First-principles data

rhombohedral SrB₂NbO₆ [R3̄, rhombohedral], neutral O vacancy (VO), 30-atom cell, chemical potentials of the pure elements
functional: SevenNet-0 (machine-learned potential)
energy of formation: 5.41 eV

cubic RuMnTiSi [F4̄3m, cubic], neutral Ti antisite on the Mn site (TiMn), 32 atoms per supercell
functional: r²SCAN
electronic density of states near the Fermi level (within about 0.4 eV): 0.591 states/eV per atom
electron spin polarization in an energy window around E_F: -76.29 %
net spin magnetisation per cell: 4.883 μ_B
max. atomic spin moment m_s: 1.098 μ_B

monoclinic Al₂InSc₃N₆ [Pm, monoclinic], Sn atom occupying an Al lattice site (SnAl) (site 2 of 2), 1-in-8 replacement
functional: HSE06
remark: doubtful: the cell isn't fully relaxed
theoretical largest gap near E_F: 2.201 eV
theoretical energy of the lowest unoccupied state relative to the highest occupied state: 0.000 eV

hexagonal AlCu₂Hf [P6₃/mmc, hexagonal], (101̄0) facet, 10.8 Å slab
functional: BEEF-vdW
work function Φ: 4.08 eV